First-principles data

| crystal | space group | case | method | average O–Al bond length over 2 bonds to the defect O [Å] |
|---|---|---|---|---|
| wurtzite aluminum nitride | P6_3mc | O on the N site paired with Ti on the Al site, C1 geometry, q = -1 | HSE06 at r2SCAN's lattice | 1.823 |